r²SCAN gives SnCu2BeSe2S2 [C2] a hole mass (harmonic mean over directions) of 0.350 m_e, a highest zone-centre vibration of the computed cell of 489.1 cm⁻¹ and an energy of mixing from BeCu2SnSe4 and BeCu2SnS4 in the I-4 structure of 7.712 meV/atom. r²SCAN+rVV10 gives Mn2TiO6 [P-31m] (remark: not the ground state) a hole mass (harmonic mean over directions) of 1.272 m_e and a largest spin moment on one atom of 2.572 μB. GGA-PBEsol gives AuGaSeS [C2] a hole mass (harmonic mean over directions) of 0.574 m_e, a shear modulus (Hill average) of 10.11 GPa, a Young's modulus (Hill average) of 27.42 GPa, a highest zone-centre vibration of the computed cell of 356.2 cm⁻¹, an energy of mixing from AuGaSe2 and AuGaS2 in the I-42m structure of -1.906 meV/atom and a Poisson's ratio (Hill average) of 0.356. optB86b-vdW gives TaLuN2O [Ima2] a hole mass (harmonic mean over directions) of 1.433 m_e. r²SCAN predicts that Sb2OSe2 [Cmc2_1] has a hole mass (harmonic mean over directions) of 0.547 m_e and a highest zone-centre vibration of the computed cell of 520.9 cm⁻¹. r²SCAN predicts that Cs3FrI4 [Cmmm] (remark: doubtful) has a hole mass (harmonic mean over directions) of 1.333 m_e. rVV10 gives ThCaI2Br4 [C2] (remark: doubtful) a hole mass (harmonic mean over directions) of 1.894 m_e. mBEEF predicts that Sn2Tl2S3 [C2/m] has a hole mass (harmonic mean over directions) of 0.194 m_e. rVV10 predicts that Li2TeBr6 [P-31m] has a hole mass (harmonic mean over directions) of 1.638 m_e, a shear modulus (Hill average) of 9.00 GPa, a Young's modulus (Hill average) of 23.08 GPa, an elastic constant C11 of 40.66 GPa, an elastic constant C12 of 12.37 GPa and an elastic constant C13 of 8.19 GPa. HSE predicts that BaSrGe [F-43m] (remark: doubtful) has a hole mass (harmonic mean over directions) of 0.593 m_e. GGA-PBEsol predicts that ZrSn5N8 [R-3m] has a hole mass (harmonic mean over directions) of 0.796 m_e, a shear modulus (Hill average) of 91.66 GPa, a Young's modulus (Hill average) of 235.0 GPa, an elastic constant C11 of 326.2 GPa and an elastic constant C12 of 119.2 GPa. LDA gives Zn3MgSe4 [P3m1] a hole mass (harmonic mean over directions) of 0.274 m_e. GGA-PBEsol gives HgPdF6 [R-3] (remark: doubtful) a hole mass (harmonic mean over directions) of 3.102 m_e. GGA-PBEsol predicts that Zn4Mg3Te7 [R3m] has a hole mass (harmonic mean over directions) of 0.279 m_e, a shear modulus (Hill average) of 16.74 GPa, a Young's modulus (Hill average) of 44.47 GPa, an elastic constant C11 of 69.54 GPa and an elastic constant C12 of 30.38 GPa. LDA gives CuYSe2 [C2/m] a hole mass (harmonic mean over directions) of 0.316 m_e. EV93 predicts that GaIn4PAs4 [R3m] (remark: doubtful: the gap is so narrow that the bands may be inverted) has a hole mass (harmonic mean over directions) of 0.084 m_e.